DFT results

According to r²SCAN, an extra P atom in amorphous TiB2 (relaxed from the largest voids, mean over sites) (remark: this method missed its lab check; a learned potential made the glass; the glass settled further at some sites; an estimate, as the glass settled further at some sites; single hops understate the barrier to diffusion) has a solution energy at the transition state of the lowest-barrier hop (bulk P reference) of 1.54 eV. According to PBEsol on r2SCAN geometries, interstitially incorporated Pt in amorphous Ta4N5 (largest interstitial voids as initial sites, relaxed, arithmetic mean over sites) (remark: the same calculation in r2SCAN missed its lab check; a learned potential made the glass; other atoms move most in some hops; an estimate, as the glass settled further at some sites; some hops end in hardly any well; single hops understate the barrier to diffusion) has a solution energy at the transition state of the lowest-barrier hop (bulk Pt reference) of 1.66 eV.